Simulation summary

Crystal & Symmetry & observed & Theory & Remark & Heat of formation [eV atom⁻¹] \\
\hline
Co2Ag2Cu3 & C2/m & - & r2SCAN meta-GGA & doubtful: it includes the strain energy of another functional's geometry & 0.24 \\
MoTa$_2$W & P4/mmm & - & DFT-LDA & doubtful: it includes the strain energy of another functional's geometry & -0.13 \\
forsterite (Mg2SiO4) & Pnma & formation enthalpy = -2172 kJ/mol (orthorhombic, 298 K) & OFR2 & doubtful: it includes the strain energy of another functional's geometry & -2.86 \\
Al$_3$As$_2$P & C2 & - & DFT-LDA & doubtful: it includes the strain energy of another functional's geometry & -0.51 \\
NbMoAs3 & Cm & - & r2SCAN meta-GGA & - & -0.41 \\
Al$_5$As$_2$GaP$_4$ & Cm & - & MACE-MPA-0 (machine-learned potential) & - & -0.55 \\
β-diniobium carbide & P-31m & Nb2C (phase not stated): formation enthalpy = -186.3 kJ/mol (298 K) & GAM & doubtful: it includes the strain energy of another functional's geometry & -0.18 \\
F$_2$HfO$_6$P$_2$ & P-3m1 & - & DFT-LDA & doubtful: it includes the strain energy of another functional's geometry & -3.10 \\